Calculated properties

r²SCAN ΔSCF on r²SCAN+rVV10 geometries gives a Cl atom (in Cl4H2NSi2; bonded to Si; Cl-Si 2.05 Å) of the adsorbed product of the step O-Si(SiCl3)Cl2* + NH3 → O-Si(SiCl3)Cl(NH2)* + HCl (earlier: Si2Cl6 binds at O-H and loses Cl as HCl; SiCl3 = trichlorosilyl) on α-cristobalite SiO2(101) with 4.9 single silanols per nm² (coverage 0.61 per nm²) (remark: not checked against measurements; the product may have lower forms) a core-level Cl 2p3/2 binding-energy shift (relative to Cl bonded to Si in gaseous Si2Cl6) of -0.74 eV, an initial-state part of the Cl 2p3/2 shift (relative to Cl bonded to Si in gaseous Si2Cl6) of -0.22 eV and a final-state (screening) part of the Cl 2p3/2 shift (relative to Cl bonded to Si in gaseous Si2Cl6) of -0.52 eV.